Relaxed structures from a DFT study of W substituting for Ru at the coincidence interface of RuAl(110) with N-terminated TiN(111)

They can include metastable forms and reference structures, such as a clean host or a free molecule. Learned potentials proposed many of the starting structures, and made any amorphous part.

A periodic cell (Al78N84Ru77Ti63W), relaxed in r2SCAN with the first 68 atoms held:
303
Lattice="-2.9827 8.4365 0 -17.8964 -4.2182 0 0.0428 -0.6317 20.9972" pbc="T T T"
Ti -6.276 -0.769 17.341
Ti -1.321 0.802 17.264
Ti -15.205 1.019 17.34
Ti -4.257 1.421 17.283
Ti -18.213 1.636 17.342
Ti -11.225 5.445 17.327
Ti -3.301 6.458 17.33
Ti -16.229 -4.036 17.393
Ti -11.24 -2.417 17.398
Ti -17.233 -1.185 17.447
Ti -9.238 -0.168 17.371
Ti -12.188 0.432 17.402
Ti -7.21 2.055 17.411
Ti -16.2 3.789 17.416
Ti -5.223 4.242 17.444
Ti -8.235 4.855 17.353
Ti -6.272 7.06 17.384
Ti -14.247 -1.791 17.511
Ti -10.185 2.658 17.452
Ti -13.209 3.204 17.458
Ti -2.273 3.633 17.485
N -17.883 -4.485 18.329
N -19.894 1.172 18.316
N -3.921 3.05 18.325
N -17.866 3.3 18.32
N -6.909 3.782 18.322
N -18.877 -1.853 18.401
N -2.942 0.342 18.428
N -14.887 2.618 18.404
N -9.933 4.431 18.433
N -4.916 5.973 18.383
N -15.898 -2.361 18.492
N -10.828 -0.698 18.526
N -16.986 0.495 18.493
N -5.899 0.877 18.505
N -8.864 1.602 18.53
N -11.845 2.06 18.506
N -12.892 4.904 18.521
N -12.853 -2.908 18.565
N -7.933 -1.406 18.616
N -13.88 -0.031 18.613
N -7.905 6.545 18.618
Ru -12.301 -0.96 19.931
Ru -15.267 -0.964 19.99
Ru -9.402 -0.799 20.03
Ru -6.415 -0.804 19.986
Al -1.974 1.276 20.005
Ru -18.279 -0.886 20.083
Ru -3.489 -0.833 20.1
Al -13.861 1.266 20.127
Ru -9.4 3.31 20.069
Ru -12.399 3.364 20.076
Al -10.833 5.459 20.068
Al -16.813 -3.007 20.161
Al -10.811 -3.02 20.215
Al -19.839 1.221 20.199
Al -16.813 1.253 20.227
Al -10.934 1.277 20.153
Al -7.927 1.266 20.227
Al -4.974 1.277 20.187
Ru -18.278 3.332 20.22
Ru -3.528 3.348 20.229
Ru -15.349 3.351 20.187
Ru -6.46 3.392 20.171
Al -7.901 5.463 20.235
Al -4.966 5.511 20.235
Ru -3.383 7.598 20.181
Al -13.825 -3.034 20.267
Ru -18.415 -2.369 1.165
Ru -15.418 -2.37 1.214
Ru -12.385 -2.346 1.224
Al -16.88 -0.265 1.24
Al -13.914 -0.269 1.244
Ru -15.368 1.823 1.175
Ru -12.413 1.819 1.152
Ru -9.448 1.822 1.206
Ru -18.377 1.851 1.202
Ru -6.459 1.852 1.216
Ru -3.459 1.881 1.18
Al -13.864 3.96 1.238
Al -10.917 3.953 1.198
Ru -12.384 6.103 1.179
Ru -9.462 6.085 1.153
Ru -6.479 6.082 1.244
Ru -3.482 6.07 1.211
Al -10.932 -0.256 1.266
Al -7.913 -0.251 1.277
Al -2.031 -0.251 1.257
Al -4.969 -0.242 1.27
Al -19.906 3.957 1.304
Al -16.876 3.961 1.302
Al -7.977 3.96 1.272
Al -4.992 3.973 1.346
Al -1.939 3.971 1.261
Al -16.924 -2.38 3.324
Al -13.917 -2.375 3.328
Al -10.895 -2.383 3.332
Ru -18.391 -0.272 3.346
Ru -15.416 -0.271 3.331
Ru -12.423 -0.269 3.337
Al -19.878 1.847 3.338
Al -16.896 1.84 3.316
Al -13.9 1.837 3.315
Al -10.941 1.829 3.332
Al -7.937 1.835 3.336
Al -4.947 1.848 3.337
Al -1.996 1.844 3.326
Ru -15.401 3.947 3.314
Ru -12.395 3.939 3.297
Ru -9.446 3.943 3.322
Al -10.924 6.056 3.33
Al -7.966 6.056 3.323
Al -4.967 6.057 3.344
Ru -9.426 -0.277 3.354
Ru -6.445 -0.267 3.351
Ru -3.48 -0.262 3.355
Ru -6.468 3.945 3.377
Ru -3.461 3.949 3.368
Ru -18.392 3.953 3.36
Ru -3.498 8.173 3.352
Al -13.928 3.935 5.337
Ru -18.419 -2.39 5.447
Ru -15.418 -2.399 5.428
Ru -12.42 -2.394 5.415
Al -13.929 -0.289 5.44
Al -10.929 -0.277 5.436
Ru -15.422 1.829 5.425
Ru -9.413 1.825 5.416
Al -19.893 3.939 5.448
Al -10.924 3.925 5.434
Ru -9.426 6.04 5.43
Ru -6.461 6.046 5.443
Al -16.917 -0.286 5.465
Al -7.918 -0.289 5.463
Al -4.966 -0.279 5.475
Al -2.011 -0.281 5.463
Ru -18.389 1.833 5.455
Ru -6.433 1.832 5.464
Ru -3.479 1.838 5.48
Ru -12.439 1.862 5.471
Al -16.869 3.938 5.455
Al -7.96 3.933 5.465
Al -4.951 3.943 5.473
Al -1.989 3.944 5.482
Ru -12.412 6 5.474
Ru -3.478 6.049 5.453
Al -10.83 1.742 7.431
Al -16.949 -2.422 7.486
Al -13.891 -2.401 7.465
Al -11.002 -2.248 7.456
Al -14.067 1.663 7.493
Al -19.872 1.828 7.547
Al -16.914 1.822 7.541
Al -7.905 1.819 7.507
Al -7.977 6.03 7.523
Al -4.965 6.033 7.537
Al -10.824 6.083 7.485
Ru -18.43 -0.266 7.63
Ru -15.459 -0.335 7.592
Ru -9.401 -0.337 7.568
Ru -6.415 -0.285 7.65
Ru -3.501 -0.316 7.62
Ru -0.528 -0.322 7.568
Ru -12.443 -0.244 7.592
Al -4.959 1.836 7.59
Al -2.019 1.819 7.564
Ru -18.359 3.926 7.561
Ru -15.172 3.923 7.617
Ru -9.489 3.922 7.593
Ru -6.445 3.96 7.587
Ru -3.473 3.96 7.645
W -12.586 3.904 7.808
Ru -12.355 1.942 9.427
Al -19.909 3.964 9.515
Ru -12.439 5.783 9.459
Ru -18.385 -2.443 9.63
Ru -15.458 -2.4 9.57
Ru -12.498 -2.446 9.578
Al -10.907 -0.36 9.567
Al -7.943 -0.363 9.574
Al -16.945 -0.331 9.584
Al -13.931 -0.29 9.601
Al -2.057 -0.263 9.592
Ru -9.353 1.731 9.606
Al -16.939 3.946 9.593
Al -7.912 3.881 9.552
Al -4.915 3.879 9.638
Al -5.002 -0.299 9.733
Ru -15.504 1.829 9.716
Ru -6.441 1.838 9.721
Ru -3.445 1.802 9.728
Al -1.975 3.883 9.696
Ru -18.477 1.91 9.809
Al -10.729 3.807 9.771
Ru -6.447 5.949 9.771
Ru -9.448 5.972 9.829
Ru -3.548 6.108 9.852
Al -14.054 3.919 10.062
N -0.009 -0.289 11.214
N -1.972 5.242 11.182
N -7.905 6.629 11.177
N -7.891 -1.316 11.252
N -2.947 0.296 11.283
N -16.732 0.507 11.277
N -3.996 3.142 11.29
N -17.838 3.343 11.296
N -6.971 3.622 11.26
N -5.011 5.925 11.27
N -18.852 -1.605 11.376
N -10.898 -0.74 11.421
N -5.904 0.787 11.38
N -11.936 2.216 11.414
N -14.866 2.825 11.435
N -9.935 4.372 11.379
N -12.892 4.896 11.371
N -12.824 -2.97 11.472
N -15.868 -2.295 11.465
N -13.838 -0.154 11.476
N -8.936 1.454 11.492
Ti -10.619 1.004 12.334
Ti -13.544 1.578 12.341
Ti -2.634 2.005 12.338
Ti -19.492 2.794 12.288
Ti -14.521 -3.401 12.374
Ti -17.539 -2.791 12.382
Ti -9.555 -1.831 12.39
Ti -12.531 -1.245 12.445
Ti -7.601 0.375 12.437
Ti -16.509 2.171 12.366
Ti -5.652 2.563 12.351
Ti -8.621 3.168 12.392
Ti -3.646 4.783 12.393
Ti -6.597 5.387 12.437
Ti -4.6 7.632 12.407
Ti -15.522 -0.643 12.469
Ti -4.615 -0.226 12.473
Ti -18.543 -0.022 12.454
Ti -11.596 3.81 12.546
Ti -9.572 6.005 12.482
Ti -14.542 4.423 12.642
N -1.308 0.857 13.638
N -18.193 1.67 13.627
N -2.293 3.667 13.645
N -5.273 4.239 13.638
N -3.283 6.464 13.605
N -6.272 7.045 13.649
N -16.217 -4.002 13.658
N -14.201 -1.799 13.735
N -17.195 -1.164 13.686
N -6.268 -0.775 13.703
N -9.243 -0.171 13.717
N -12.218 0.444 13.727
N -15.197 1.052 13.701
N -4.278 1.452 13.66
N -7.255 2.039 13.688
N -10.238 2.636 13.719
N -16.208 3.844 13.742
N -8.243 4.848 13.664
N -11.23 5.484 13.707
N -11.216 -2.359 13.757
N -13.207 3.229 13.761
Ti -17.864 -4.537 14.816
Ti -2.961 0.271 14.842
Ti -15.881 -2.3 14.927
Ti -18.871 -1.703 14.864
Ti -7.904 -1.312 14.916
Ti -10.865 -0.718 14.922
Ti -13.874 -0.125 14.937
Ti -16.868 0.501 14.898
Ti -5.94 0.892 14.898
Ti -19.861 1.131 14.854
Ti -8.911 1.509 14.927
Ti -11.901 2.11 14.941
Ti -14.855 2.697 14.947
Ti -3.936 3.119 14.857
Ti -17.852 3.307 14.859
Ti -6.921 3.721 14.876
Ti -9.888 4.336 14.919
Ti -4.971 5.935 14.867
Ti -7.927 6.538 14.902
Ti -12.901 -2.89 14.986
Ti -12.872 4.955 14.969
N -1.638 -0.847 16.047
N -14.538 -3.427 16.129
N -17.535 -2.845 16.059
N -4.612 -0.251 16.106
N -18.535 -0.054 16.099
N -7.59 0.379 16.148
N -2.628 1.985 16.053
N -16.544 2.167 16.108
N -5.599 2.588 16.085
N -19.528 2.799 16.051
N -8.578 3.189 16.121
N -11.555 3.768 16.145
N -3.616 4.783 16.058
N -6.588 5.402 16.084
N -9.562 6.009 16.115
N -9.566 -1.818 16.16
N -12.556 -1.242 16.193
N -15.547 -0.673 16.165
N -10.561 0.981 16.159
N -13.543 1.546 16.153
N -14.531 4.368 16.163

A slab (Al78N84Ru77Ti63W), relaxed in r2SCAN with the first 68 atoms held:
303
Lattice="-2.9827 8.4365 0 -17.8964 -4.2182 0 0 0 32.23" pbc="T T F"
Ti -1.321 0.802 12.336
Ti -6.276 -0.769 12.412
Ti -9.238 -0.168 12.442
Ti -15.205 1.019 12.412
Ti -4.257 1.421 12.355
Ti -18.213 1.636 12.414
Ti -8.235 4.855 12.425
Ti -11.225 5.445 12.398
Ti -3.301 6.458 12.401
Ti -11.24 -2.417 12.469
Ti -17.233 -1.185 12.519
Ti -12.188 0.432 12.473
Ti -7.21 2.055 12.483
Ti -10.185 2.658 12.524
Ti -13.209 3.204 12.53
Ti -16.2 3.789 12.487
Ti -5.223 4.242 12.515
Ti -19.212 4.401 12.464
Ti -6.272 7.06 12.455
Ti -14.247 -1.791 12.582
Ti -2.273 3.633 12.556
N -3.921 3.05 13.396
N -17.866 3.3 13.392
N -6.909 3.782 13.394
N -1.998 5.39 13.387
N -2.969 8.17 13.4
N -2.942 0.342 13.499
N -0.981 2.365 13.473
N -14.887 2.618 13.476
N -9.933 4.431 13.505
N -4.916 5.973 13.455
N -12.853 -2.908 13.636
N -15.898 -2.361 13.563
N -10.828 -0.698 13.597
N -16.986 0.495 13.564
N -5.899 0.877 13.577
N -8.864 1.602 13.601
N -11.845 2.06 13.577
N -12.892 4.904 13.593
N -7.933 -1.406 13.687
N -13.88 -0.031 13.684
N -7.905 6.545 13.69
Ru -12.301 -0.96 15.003
Ru -15.267 -0.964 15.062
Ru -9.402 -0.799 15.101
Ru -6.415 -0.804 15.058
Al -1.974 1.276 15.077
Ru -9.4 3.31 15.141
Ru -12.399 3.364 15.148
Al -10.833 5.459 15.139
Al -16.813 -3.007 15.232
Ru -18.279 -0.886 15.155
Al -13.861 1.266 15.199
Al -10.934 1.277 15.225
Ru -6.46 3.392 15.242
Ru -6.472 7.604 15.171
Al -13.825 -3.034 15.338
Al -16.813 1.253 15.299
Al -7.927 1.266 15.298
Al -4.974 1.277 15.258
Ru -18.278 3.332 15.291
Ru -3.528 3.348 15.3
Ru -15.349 3.351 15.258
Al -13.794 5.417 15.286
Al -1.943 5.439 15.27
Al -7.901 5.463 15.307
Al -4.966 5.511 15.307
Ru -3.383 7.598 15.253
W -10.256 2.621 5.556
N -8.991 1.548 6.353
N -11.821 2.128 6.377
N -9.94 4.233 6.362
N -12.891 -2.907 6.538
N -15.863 -2.295 6.529
N -7.925 -1.308 6.528
N -13.869 -0.075 6.545
N -2.965 0.308 6.495
N -16.858 0.511 6.524
N -5.967 0.909 6.506
N -0.956 2.525 6.506
N -3.949 3.124 6.502
N -17.851 3.325 6.525
N -1.953 5.333 6.508
N -4.947 5.932 6.5
N -7.96 6.512 6.511
N -2.945 8.151 6.5
N -10.901 -0.667 6.598
N -14.857 2.709 6.551
N -6.966 3.705 6.568
N -12.878 4.897 6.593
Ti -4.6 7.641 7.245
Ti -14.561 -3.419 7.309
Ti -17.526 -2.806 7.269
Ti -9.571 -1.809 7.319
Ti -12.589 -1.225 7.33
Ti -15.55 -0.602 7.301
Ti -4.608 -0.203 7.258
Ti -18.526 0.003 7.276
Ti -7.555 0.38 7.324
Ti -2.607 2.01 7.256
Ti -16.548 2.203 7.295
Ti -5.562 2.606 7.292
Ti -19.519 2.815 7.261
Ti -14.596 4.416 7.339
Ti -3.604 4.827 7.274
Ti -6.576 5.442 7.285
Ti -9.57 6.042 7.333
Ti -13.599 1.59 7.357
Ti -10.605 0.848 7.649
Ti -8.431 3.227 7.567
Ti -11.71 3.889 7.592
N -6.293 -0.779 8.749
N -14.194 -1.79 8.829
N -17.181 -1.181 8.811
N -9.257 -0.172 8.8
N -12.224 0.429 8.823
N -1.3 0.829 8.775
N -15.185 1.022 8.81
N -4.303 1.431 8.77
N -18.17 1.627 8.805
N -7.289 2.024 8.787
N -13.199 3.221 8.819
N -2.278 3.644 8.782
N -16.179 3.842 8.818
N -5.279 4.243 8.786
N -19.177 4.444 8.798
N -8.285 4.845 8.785
N -11.241 5.446 8.794
N -3.278 6.449 8.781
N -6.288 7.045 8.77
N -11.241 -2.396 8.851
N -10.244 2.628 8.874
Ti -2.972 0.28 9.884
Ti -16.82 0.494 9.936
Ti -5.972 0.904 9.928
Ti -0.966 2.508 9.916
Ti -3.948 3.106 9.937
Ti -17.831 3.292 9.942
Ti -1.939 5.311 9.93
Ti -4.96 5.923 9.932
Ti -7.961 6.516 9.935
Ti -2.919 8.118 9.876
Ti -12.886 -2.909 10.002
Ti -15.856 -2.308 9.98
Ti -7.976 -1.321 9.957
Ti -10.892 -0.741 10.033
Ti -13.821 -0.13 9.989
Ti -14.851 2.715 9.973
Ti -6.904 3.717 9.984
Ti -9.912 4.302 10.016
Ti -12.92 4.943 10.01
Ti -8.924 1.515 10.06
Ti -11.878 2.099 10.067
N -17.52 -2.856 11.125
N -2.617 1.968 11.114
N -19.525 2.788 11.115
N -3.612 4.774 11.129
N -4.628 7.59 11.103
N -9.578 -1.843 11.235
N -15.534 -0.675 11.224
N -4.618 -0.254 11.15
N -18.519 -0.064 11.163
N -7.586 0.364 11.213
N -10.568 0.971 11.248
N -13.552 1.543 11.218
N -16.532 2.159 11.168
N -5.595 2.576 11.161
N -8.584 3.196 11.204
N -11.572 3.771 11.22
N -14.541 4.356 11.229
N -17.509 4.992 11.19
N -6.592 5.416 11.152
N -9.577 6.009 11.167
N -12.564 -1.262 11.261
Ru -15.321 1.201 17.249
Ru -12.37 1.201 17.226
Ru -0.471 1.227 17.234
Ru -3.414 1.259 17.25
Ru -9.418 5.467 17.226
Ru -15.368 -2.992 17.287
Al -16.834 -0.887 17.316
Al -13.865 -0.892 17.308
Al -10.89 -0.877 17.326
Al -7.872 -0.868 17.344
Al -4.922 -0.863 17.345
Ru -18.331 1.227 17.279
Ru -9.406 1.203 17.276
Ru -6.417 1.232 17.291
Al -13.821 3.341 17.312
Al -10.876 3.335 17.271
Al -7.934 3.34 17.343
Al -1.893 3.349 17.339
Ru -3.436 5.449 17.285
Ru -15.323 5.469 17.298
Ru -12.341 5.484 17.252
Ru -6.435 5.464 17.319
Al -4.967 7.563 17.332
Al -19.858 3.337 17.376
Al -16.823 3.338 17.385
Al -4.945 3.354 17.418
Al -16.871 -2.988 19.394
Al -13.862 -2.991 19.41
Ru -18.336 -0.88 19.425
Ru -15.352 -0.881 19.403
Ru -12.373 -0.879 19.41
Ru -9.39 -0.876 19.423
Ru -6.408 -0.87 19.424
Al -16.835 1.232 19.39
Al -13.851 1.232 19.389
Al -10.892 1.23 19.396
Al -7.91 1.234 19.415
Al -4.902 1.241 19.407
Al -1.936 1.236 19.396
Ru -18.344 3.344 19.439
Ru -15.335 3.342 19.414
Ru -12.359 3.339 19.384
Ru -9.406 3.339 19.4
Ru -6.427 3.34 19.45
Ru -3.416 3.343 19.441
Al -13.839 5.449 19.409
Al -10.878 5.454 19.398
Al -7.926 5.454 19.401
Al -4.915 5.451 19.425
Al -1.941 5.453 19.418
Ru -6.411 7.568 19.435
Ru -3.44 7.564 19.43
Ru -15.36 -2.989 21.52
Al -16.839 -0.88 21.522
Al -13.864 -0.883 21.517
Al -10.883 -0.879 21.52
Al -7.902 -0.87 21.526
Al -4.921 -0.869 21.533
Ru -18.329 1.233 21.518
Ru -15.345 1.231 21.514
Ru -12.374 1.228 21.521
Ru -9.401 1.232 21.525
Ru -6.409 1.237 21.529
Ru -3.421 1.235 21.532
Ru -0.446 1.238 21.527
Al -19.844 3.338 21.538
Al -16.834 3.342 21.515
Al -13.847 3.34 21.507
Al -10.889 3.342 21.512
Al -7.923 3.342 21.526
Al -4.909 3.347 21.541
Al -1.936 3.349 21.543
Ru -15.347 5.45 21.523
Ru -12.367 5.452 21.527
Ru -9.4 5.456 21.527
Ru -6.42 5.452 21.524
Al -4.914 7.559 21.546
Ru -3.429 5.453 21.565
Al -16.835 -2.983 23.632
Al -13.861 -2.989 23.618
Ru -18.329 -0.872 23.615
Ru -15.345 -0.879 23.616
Ru -12.372 -0.881 23.613
Ru -9.394 -0.872 23.618
Ru -6.419 -0.871 23.624
Al -19.807 1.231 23.626
Al -16.83 1.231 23.611
Al -13.861 1.232 23.632
Al -10.891 1.231 23.632
Al -7.908 1.237 23.626
Al -4.929 1.233 23.637
Al -1.933 1.235 23.646
Ru -18.327 3.335 23.608
Ru -15.342 3.343 23.608
Ru -12.373 3.342 23.612
Ru -9.406 3.34 23.618
Ru -6.422 3.349 23.614
Al -13.857 5.452 23.63
Al -10.884 5.453 23.641
Al -7.916 5.454 23.621
Al -4.941 5.455 23.631
Ru -6.416 7.56 23.62
Ru -3.428 3.357 23.688
Ru -3.422 7.55 23.687
Ru -15.323 -2.973 25.728
Al -16.832 -0.908 25.7
Al -13.855 -0.861 25.703
Al -10.885 -0.876 25.706
Al -7.912 -0.888 25.709
Al -4.93 -0.844 25.707
Ru -18.288 1.23 25.697
Ru -15.361 1.233 25.723
Ru -12.376 1.237 25.73
Ru -9.401 1.225 25.724
Ru -6.44 1.222 25.733
Ru -0.419 1.191 25.731
Ru -3.446 1.277 25.733
Al -13.865 3.342 25.7
Al -10.885 3.345 25.705
Al -7.924 3.324 25.698
Al -4.998 3.312 25.693
Al -1.855 3.292 25.694
Al -19.747 3.374 25.689
Al -16.824 3.361 25.691
Ru -12.375 5.45 25.732
Ru -15.351 5.459 25.718
Ru -9.388 5.455 25.732
Ru -6.456 5.454 25.704
Al -4.992 7.612 25.697

A slab (Al78N84Ru77Ti63W), relaxed in r2SCAN with the first 68 atoms held:
303
Lattice="-2.9827 8.4365 0 -17.8964 -4.2182 0 0 0 32.23" pbc="T T F"
Ti -1.321 0.802 12.336
Ti -6.276 -0.769 12.412
Ti -9.238 -0.168 12.442
Ti -15.205 1.019 12.412
Ti -4.257 1.421 12.355
Ti -18.213 1.636 12.414
Ti -8.235 4.855 12.425
Ti -11.225 5.445 12.398
Ti -3.301 6.458 12.401
Ti -11.24 -2.417 12.469
Ti -17.233 -1.185 12.519
Ti -12.188 0.432 12.473
Ti -7.21 2.055 12.483
Ti -10.185 2.658 12.524
Ti -13.209 3.204 12.53
Ti -16.2 3.789 12.487
Ti -5.223 4.242 12.515
Ti -19.212 4.401 12.464
Ti -6.272 7.06 12.455
Ti -14.247 -1.791 12.582
Ti -2.273 3.633 12.556
N -3.921 3.05 13.396
N -17.866 3.3 13.392
N -6.909 3.782 13.394
N -1.998 5.39 13.387
N -2.969 8.17 13.4
N -2.942 0.342 13.499
N -0.981 2.365 13.473
N -14.887 2.618 13.476
N -9.933 4.431 13.505
N -4.916 5.973 13.455
N -12.853 -2.908 13.636
N -15.898 -2.361 13.563
N -10.828 -0.698 13.597
N -16.986 0.495 13.564
N -5.899 0.877 13.577
N -8.864 1.602 13.601
N -11.845 2.06 13.577
N -12.892 4.904 13.593
N -7.933 -1.406 13.687
N -13.88 -0.031 13.684
N -7.905 6.545 13.69
Ru -12.301 -0.96 15.003
Ru -15.267 -0.964 15.062
Ru -9.402 -0.799 15.101
Ru -6.415 -0.804 15.058
Al -1.974 1.276 15.077
Ru -9.4 3.31 15.141
Ru -12.399 3.364 15.148
Al -10.833 5.459 15.139
Al -16.813 -3.007 15.232
Ru -18.279 -0.886 15.155
Al -13.861 1.266 15.199
Al -10.934 1.277 15.225
Ru -6.46 3.392 15.242
Ru -6.472 7.604 15.171
Al -13.825 -3.034 15.338
Al -16.813 1.253 15.299
Al -7.927 1.266 15.298
Al -4.974 1.277 15.258
Ru -18.278 3.332 15.291
Ru -3.528 3.348 15.3
Ru -15.349 3.351 15.258
Al -13.794 5.417 15.286
Al -1.943 5.439 15.27
Al -7.901 5.463 15.307
Al -4.966 5.511 15.307
Ru -3.383 7.598 15.253
W -4.601 7.619 5.493
N -2.9 0.262 6.291
N -4.925 5.984 6.288
N -3.01 8.122 6.299
N -15.888 -2.311 6.539
N -7.934 -1.297 6.531
N -16.856 0.509 6.525
N -5.928 0.907 6.513
N -8.924 1.512 6.54
N -0.955 2.504 6.512
N -3.921 3.122 6.505
N -17.869 3.319 6.527
N -6.924 3.737 6.518
N -9.92 4.319 6.531
N -1.953 5.337 6.51
N -7.922 6.535 6.515
N -12.897 -2.908 6.554
N -10.91 -0.696 6.551
N -13.882 -0.096 6.552
N -11.899 2.11 6.557
N -14.874 2.717 6.551
N -12.9 4.925 6.552
Ti -14.524 -3.409 7.328
Ti -17.489 -2.762 7.329
Ti -9.59 -1.812 7.307
Ti -12.552 -1.205 7.324
Ti -15.52 -0.592 7.314
Ti -4.679 -0.206 7.293
Ti -18.487 0.005 7.301
Ti -7.616 0.396 7.307
Ti -10.577 0.998 7.327
Ti -13.544 1.603 7.323
Ti -2.59 2.048 7.297
Ti -16.51 2.206 7.303
Ti -5.61 2.615 7.297
Ti -19.453 2.791 7.294
Ti -8.61 3.206 7.301
Ti -11.578 3.81 7.314
Ti -14.546 4.417 7.324
Ti -3.549 4.773 7.32
Ti -6.666 5.394 7.314
Ti -9.613 6.016 7.292
Ti -4.611 7.591 7.832
N -2.305 3.639 8.731
N -11.232 -2.388 8.841
N -14.216 -1.795 8.833
N -17.205 -1.187 8.777
N -6.254 -0.765 8.771
N -9.246 -0.168 8.823
N -12.227 0.419 8.844
N -1.306 0.844 8.8
N -15.21 1.015 8.829
N -4.268 1.417 8.755
N -18.203 1.63 8.776
N -7.25 2.036 8.805
N -10.231 2.636 8.834
N -13.212 3.234 8.843
N -16.203 3.84 8.822
N -5.272 4.258 8.755
N -19.217 4.435 8.772
N -8.242 4.844 8.778
N -11.225 5.446 8.815
N -3.288 6.437 8.795
N -6.276 7.04 8.793
Ti -16.851 0.476 9.944
Ti -5.969 0.897 9.947
Ti -0.998 2.485 9.935
Ti -3.973 3.094 9.944
Ti -17.828 3.294 9.946
Ti -9.897 4.329 9.942
Ti -1.979 5.326 9.935
Ti -7.923 6.542 9.947
Ti -12.872 -2.905 10.003
Ti -15.844 -2.301 9.989
Ti -7.924 -1.31 9.965
Ti -10.864 -0.715 9.986
Ti -13.838 -0.128 9.987
Ti -3.017 0.308 9.963
Ti -8.913 1.51 9.999
Ti -11.895 2.105 9.995
Ti -14.869 2.701 9.97
Ti -6.923 3.7 9.959
Ti -12.888 4.934 9.974
Ti -4.978 5.876 10.01
Ti -2.881 8.137 9.953
N -17.517 -2.842 11.143
N -2.622 1.988 11.137
N -19.516 2.779 11.133
N -3.612 4.76 11.145
N -4.632 7.582 11.135
N -9.57 -1.838 11.202
N -12.557 -1.253 11.246
N -15.541 -0.673 11.227
N -4.631 -0.258 11.178
N -18.524 -0.059 11.166
N -7.587 0.37 11.207
N -10.565 0.978 11.221
N -13.547 1.546 11.205
N -16.536 2.158 11.166
N -5.609 2.579 11.16
N -8.588 3.195 11.184
N -11.561 3.771 11.197
N -14.528 4.356 11.213
N -17.508 4.993 11.19
N -6.603 5.392 11.167
N -9.573 6.001 11.163
Ru -15.321 1.201 17.25
Ru -12.37 1.203 17.226
Ru -0.471 1.228 17.235
Ru -3.414 1.261 17.25
Ru -9.418 5.468 17.226
Ru -15.368 -2.991 17.287
Al -16.834 -0.887 17.315
Al -13.865 -0.891 17.307
Al -10.89 -0.875 17.327
Al -7.872 -0.868 17.343
Al -4.921 -0.862 17.344
Ru -18.331 1.228 17.279
Ru -9.406 1.205 17.277
Ru -6.416 1.233 17.291
Al -13.822 3.342 17.312
Al -10.876 3.337 17.272
Al -7.934 3.342 17.342
Al -1.893 3.351 17.339
Ru -3.436 5.449 17.285
Ru -15.323 5.471 17.299
Ru -12.341 5.485 17.252
Ru -6.434 5.464 17.319
Al -4.967 7.564 17.332
Al -19.859 3.337 17.376
Al -16.822 3.34 17.385
Al -4.945 3.354 17.417
Al -16.87 -2.987 19.394
Al -13.862 -2.99 19.41
Ru -18.335 -0.877 19.425
Ru -15.352 -0.879 19.403
Ru -12.373 -0.877 19.41
Ru -9.39 -0.874 19.423
Ru -6.408 -0.868 19.424
Al -16.835 1.234 19.39
Al -13.851 1.234 19.389
Al -10.892 1.231 19.396
Al -7.911 1.235 19.415
Al -4.901 1.243 19.407
Al -1.936 1.238 19.396
Ru -18.343 3.346 19.439
Ru -15.335 3.344 19.414
Ru -12.359 3.341 19.384
Ru -9.406 3.342 19.4
Ru -6.428 3.342 19.45
Ru -3.416 3.345 19.442
Al -13.839 5.451 19.409
Al -10.878 5.456 19.398
Al -7.925 5.456 19.401
Al -4.916 5.453 19.425
Al -1.941 5.455 19.418
Ru -6.411 7.57 19.435
Ru -3.44 7.566 19.431
Ru -15.36 -2.986 21.52
Al -16.839 -0.877 21.522
Al -13.864 -0.88 21.517
Al -10.882 -0.876 21.519
Al -7.902 -0.868 21.526
Al -4.921 -0.866 21.533
Ru -18.329 1.236 21.518
Ru -15.345 1.234 21.515
Ru -12.374 1.231 21.521
Ru -9.401 1.234 21.526
Ru -6.409 1.24 21.529
Ru -3.421 1.238 21.532
Ru -0.446 1.24 21.527
Al -19.844 3.34 21.538
Al -16.834 3.345 21.515
Al -13.847 3.343 21.507
Al -10.889 3.344 21.512
Al -7.923 3.345 21.527
Al -4.909 3.35 21.541
Al -1.935 3.352 21.543
Ru -15.347 5.453 21.523
Ru -12.367 5.455 21.527
Ru -9.399 5.458 21.527
Ru -6.42 5.454 21.524
Al -4.914 7.562 21.546
Ru -3.428 5.455 21.566
Al -16.835 -2.98 23.632
Al -13.861 -2.986 23.618
Ru -18.329 -0.869 23.615
Ru -15.345 -0.876 23.616
Ru -12.372 -0.878 23.613
Ru -9.394 -0.869 23.618
Ru -6.419 -0.868 23.624
Al -19.807 1.235 23.626
Al -16.83 1.234 23.611
Al -13.861 1.235 23.632
Al -10.891 1.235 23.632
Al -7.907 1.24 23.626
Al -4.928 1.237 23.637
Al -1.932 1.238 23.646
Ru -18.326 3.338 23.608
Ru -15.342 3.346 23.609
Ru -12.373 3.345 23.612
Ru -9.406 3.343 23.618
Ru -6.421 3.353 23.615
Al -13.857 5.455 23.63
Al -10.884 5.456 23.641
Al -7.915 5.457 23.622
Al -4.941 5.458 23.631
Ru -6.416 7.563 23.621
Ru -3.428 3.359 23.688
Ru -3.422 7.553 23.687
Ru -18.315 -3.023 25.731
Ru -15.323 -2.969 25.728
Al -16.832 -0.903 25.701
Al -13.855 -0.857 25.703
Al -10.885 -0.872 25.706
Al -7.912 -0.885 25.709
Al -4.929 -0.84 25.707
Ru -18.288 1.234 25.697
Ru -15.361 1.237 25.723
Ru -12.375 1.241 25.73
Ru -9.401 1.229 25.725
Ru -6.439 1.226 25.733
Ru -3.446 1.281 25.733
Al -13.865 3.346 25.7
Al -10.885 3.349 25.705
Al -7.923 3.328 25.699
Al -4.997 3.316 25.693
Al -1.855 3.295 25.695
Al -19.747 3.378 25.69
Al -16.824 3.365 25.691
Ru -15.351 5.462 25.718
Ru -12.375 5.453 25.732
Ru -9.387 5.458 25.733
Ru -6.455 5.458 25.704
Al -4.992 7.616 25.698
